First-principles data

We ran BLYP+D3 on a substitutional antimony impurity at the tellurium site (Sb_{Te}) (site 2 of 2) in BaSrTe₂ (R3m, rhombohedral) (1 in every 14 substituted) and found that its net spin magnetic moment per cell is 1 μ_B and its largest atomic spin magnetic moment is 0.615 μ_B. We ran r2SCAN on a neutral copper interstitial defect (Cuᵢ) in Sr₂NH (R3̄m, rhombohedral) (28-atom host supercell) and found that its net spin magnetic moment per cell is 1 μ_B and its largest atomic spin magnetic moment is 0.098 μ_B. We ran HSE12 on a substitutional chlorine impurity at the sulfur site (Cl_{S}) (site 1 of 2) in a sheet of TiS₂I₂ (1 in every 12 substituted) and found that its net spin magnetic moment per cell is 1 μ_B. We ran r²SCAN+rVV10 on a neutral H vacancy (site 1 of 3) in LiYB4H16 (P-42m) (44-atom cell) and found that its net spin magnetic moment per cell is 1 μ_B and its largest atomic spin magnetic moment is 0.311 μ_B. When a substitutional ruthenium impurity at the antimony site (Ru_{Sb}) in a sheet of AgSbGa₂S₅ (1 in every 4 substituted) is calculated with HSE06 (remark: doubtful), the net spin magnetic moment per cell is 0.000 μ_B and the largest atomic spin magnetic moment is 0.000 μ_B. When Al substituting for Zn in La2ZnPtO6 (C2/m) (1 in 4) is calculated with WC (remark: doubtful: the moment doesn't fit the electron count, so bands are partly filled on this k-mesh), the net spin magnetic moment per cell is 0.775 μ_B and the largest atomic spin magnetic moment is 0.209 μ_B. When a neutral vacant zinc site (Va_{Zn}) in Cr₂ZnC (P6₃/mmc, hexagonal) (32-atom host supercell) is calculated with PBEsol (remark: doubtful), the net spin magnetic moment per cell is 5.032 μ_B and the largest atomic spin magnetic moment is 0.398 μ_B. We ran PBEsol on a substitutional tin impurity at the antimony site (Sn_{Sb}) in Ra₂MgSb₂ (Ibam, orthorhombic) (1 in every 12 substituted) (remark: doubtful: it relaxed to a cell whose proportions differ from the given one's by over 8%) and found that its net spin magnetic moment per cell is 1 μ_B and its largest atomic spin magnetic moment is 0.207 μ_B.